Simulation summary

## BiCuSr in P63/mmc
HSE06 hybrid DFT results
calculated Eg: 0.1 eV

## ZrSb in P213
r2SCAN meta-GGA results
magnetic moment: 0.0 μB per atom

## kotoite (Mg3B2O6), carriers: electrons
full matrix elements in PBEsol, on HSE06's bands results
electron mobility calculated with full electron–phonon matrix elements: 120 cm² V⁻¹ s⁻¹

## NbY4Te5 in I4/m
r2SCAN meta-GGA results
largest site-resolved magnetic moment: 1.96 μB
spontaneous magnetization: 0.00 T
magnitude of the spin polarization at the Fermi level: 0.0 %
ferromagnetic stabilization energy relative to the lowest competing magnetic order: -42 meV per magnetic atom

## HgCuSCl in Pmc21
r²SCAN+D4 results
electron band mass: 0.34 m_e

## Hg2GeSe in P-3m1
GGA-PBEsol results
volume per atom: 24 A^3/atom

## PN in Pnma
HSE06 hybrid DFT results
calculated minimum direct band gap: 2.69 eV
theoretical density: 2.42 g/cc
energy above the convex hull of competing phases: 241 meV atom⁻¹

## Al2IrMg in P42/mnm
r2SCAN meta-GGA results
formation enthalpy: -0.6 eV per atom

## In3Sc2Y3 in P63/mcm
r2SCAN meta-GGA results
rms Fermi velocity: 1.78 10⁵ m/s

## SnTiO3 in P-31m
r2SCAN meta-GGA results
formation enthalpy: -2.5 eV per atom

## CuNaCsI3 in Cmcm
HSE06 hybrid DFT results
calculated Eg: 3.9 eV

## Li5Cu2Ge2 in P-3m1
r²SCAN+rVV10 results
smallest principal value of ħω_p: 3.80 eV
solar-weighted absorptance of a planar surface: 41 %
localised surface plasmon Q factor (−ε1/ε2) for 633 nm light: 1.15
R at 633 nm: 69 %

## CuCaGe in P-6m2
r2SCAN meta-GGA results
formation enthalpy: -0.5 eV per atom

## ZrIn2Si3O9 in P63/m
r2SCAN meta-GGA results
volume per atom: 14 A^3/atom

## AlCuLi in P63/mmc
GGA-PBEsol results
formation enthalpy: -0.2 eV per atom

## Li2GeO3 in Pna21
r2SCAN meta-GGA results
hydrostatic charge constant (dh): 1.2 pC/N
lowest eigenvalue of the piezoelectric strain tensor d_3jk (field along polar axis 3): -2.8 pC/N
maximum shear piezoelectric coefficient: 9.4 pC/N
max. thickness-shear k²: 5.6 %

## SnGa2O4 in Ama2
GGA-PBEsol results
electron band mass: 0.98 m_e

## SrLiBr3 in Cmcm, element: Li
r²SCAN+rVV10, harmonic results
frequency of the lowest-lying optic mode at the Brillouin-zone centre (r²SCAN, imaginary taken as negative): 62 1/cm
largest vibrational wavenumber at the Brillouin-zone centre (r2SCAN, LO shift omitted): 334 1/cm
lowest phonon frequency at cell-doubling wave vectors from r2SCAN (negative values denote imaginary modes): 34 1/cm
largest-magnitude imaginary frequency in the r2SCAN phonon spectrum (shown as negative, 0 if none): 0 1/cm
max. phonon freq. (r2SCAN): 345 1/cm
r²SCAN mean phonon frequency: 121 1/cm

## chalcopyrite GaCuS2
r²SCAN+rVV10 results
theoretical density: 4.46 g/cc
energy above the convex hull of competing phases: -67 meV atom⁻¹
cohesion energy: 4.04 eV per atom
expt.: density = 4.35 g/cm³ (chalcopyrite)

## SiB6 in R-3m
r2SCAN meta-GGA results
energy width of the hyperbolic regime: 0.30 eV
C*: 17
perceptual lightness L*: 59
a* (redness/greenness): 0.00
b* component in CIE L*a*b* color space: 17
smallest principal value of ħω_p: 1.34 eV

## KSe in P63/mmc, temperature: 600, doping: 21
a constant relaxation time in r²SCAN with spin-orbit coupling results
thermoelectric power for 10²¹ electrons/cm³ at 600 K assuming a constant relaxation time: -57 uV/K
thermoelectric power for 10²¹ holes/cm³ at 600 K assuming a constant relaxation time: 104 uV/K

## MgCa in Pm-3m
DFT-LDA results
magnetic moment: 0.0 μB per atom

## KGeAs in R3m
HSE06+D3 results
magnetic moment: 0.0 μB per atom

## ZnAsS3 in C2/m
r2SCAN meta-GGA results
electron band mass: 0.59 m_e

## Pt3CaO4 in Pm-3n
r2SCAN meta-GGA results
rms Fermi velocity: 3.50 10⁵ m/s

## AlInO3 in R-3
r2SCAN meta-GGA results
theoretical density: 6.00 g/cc
energy above the convex hull of competing phases: 60 meV atom⁻¹
cohesion energy: 5.42 eV per atom

## TiBeSr2O5 in Imma
at 0 K, the Pockels tensor results
largest linear electro-optic coefficient at constant strain: 0.00 pm/V
maximum clamped EO figure of merit n³r/εr (εr in the field direction): 0.00 pm/V
clamped Pockels figure of merit n³r maximised over direction: 0.0 pm/V

## Tl6Ba in R-3
r2SCAN meta-GGA results
formation enthalpy: -0.2 eV per atom

## In2Hg2Sr in I4/mmm
anisotropic Eliashberg theory in r²SCAN results
Tc (anisotropic Eliashberg, r2SCAN): 1.0 K

## KIO3 in P1
r2SCAN meta-GGA results
max. thickness-shear k²: 14.1 %
maximum e31,f: 0.40 C/m²
(e31,f²/ε)_max: 1.8 GPa

## Lu2Te3 in Fddd
r²SCAN+rVV10 results
theoretical density: 7.49 g/cc
cohesion energy: 4.89 eV per atom
expt.: density = 7.8 g/cm³ (orthorhombic, 298 K)

## RuSbP in Pmn21
r²SCAN+rVV10 results
volume per atom: 18 A^3/atom